Formula & Symmetry & System & Theory & Remark & Result \\
\hline
YNiIn$_{2}$ & Cmcm & neutral missing In atom ($\mathrm{v_{In}}$), In-rich & DFT-r2SCAN & - & defect formation energy without geometry optimisation 2.44 eV; change in total magnetic moment 0.0 μ_B \\
V$_{3}$O$_{7}$ & C2/c & (100) facet, outermost layer O, subsurface O and VO, from the bulk band edges & r²SCAN+U & - & VBM depth below vacuum 6.57 eV \\
InGa2N3 & Cmc21 & V on Ga's site & r²SCAN with HSE06 band edges & further charges may be stable & ZPL (h⁺ capture at q = +1) 1.44 eV; structural relaxation energy after a defect of charge +1 captures a hole 0.47 eV; mean phonon energy ħω for hole capture at q = +1 81 meV; lower limit of the Huang-Rhys parameter for hole capture at q = +1 5.8; classical hole capture barrier (q = +1) 0.50 eV; luminescence peak if a centre of charge +1 captures a hole radiatively 0.97 eV \\
Sc$_{2}$Co & I4/mcm & (110) facet, outermost layer 2 Sc, subsurface Sc & DFT-r2SCAN & - & work function φ 3.49 eV \\